DFT results

HfTi7Si7Ge [Pm, no. 6], ε_biax = +4.5% in the (001) plane
functional: r²SCAN
density of states within about 0.4 eV of the Fermi level: 0.424 states/eV per atom
energy relative to the unstrained cell: 54.08 meV/atom
mean in-plane stress, positive in tension: 11.60 GPa